Simulation summary

compound	space group	system	theory	remark	result
H/Ge(110) at a coverage of one H on every top-layer Ge atom	-	etch step (*Ge)(*GeH)2GeF + HF(g) + H2O(g) → (*GeH)2GeF2 + *GeH + H2O(g) (HF breaking the Ge-Ge back bond, with H2O as the proton's relay), periodic slab with a lateral area of 1.36 nm²	r2SCAN+rVV10	not checked against measurements	co-adsorption energy of both molecules before reaction (negative if bound) -0.95 eV; reaction energy (from the separated reactants to the separated products) -0.05 eV; reaction energy (from the separated reactants to the adsorbed products, before desorption) -0.17 eV; desorption energy of the gaseous product 0.12 eV
monolayer MoS$_2$ with Cl substituting for S at 1.4 per nm²	-	recoil ejection of MoCl from the surface, 15.32 eV recoil along the outward surface normal applied to MoCl as a unit, bridging ligands included, 5 Mo-S and 2 Cl-Mo surface bonds, Mo 1.77 Å beneath the topmost atom, 1.40 nm² supercell, T = 0 K, single MD trajectory	r2SCAN molecular dynamics	-	kinetic energy of the MoCl along the normal (at 119.5 fs) 3.14 eV; kinetic energy of the MoCl along the normal (at 145.48 fs) 2.42 eV; kinetic energy of the MoCl along the normal (at 170.59 fs) 1.78 eV; kinetic energy of the MoCl along the normal (at 203.83 fs) 1.32 eV; kinetic energy of the MoCl along the normal (at 242.3 fs) 0.95 eV; kinetic energy of the MoCl along the normal (at 289.01 fs) 0.76 eV
one Nb atom on free-standing monolayer 1H-WSe2 with two neighbouring empty Se columns	-	where it lands, in a periodic sheet of 77 atoms	r2SCAN+rVV10	-	highest filled level relative to the vacuum (on the atom's side) -4.78 eV; lowest empty level relative to the vacuum (on the atom's side) -4.28 eV
W$_2$C	P$\bar{3}$1m, #162	vacancy-mediated migration of K, replacing tungsten, with a tungsten-site vacancy as its partner	r2SCAN	not checked against measurements	solute-vacancy binding energy (positive if they attract) 2.09 eV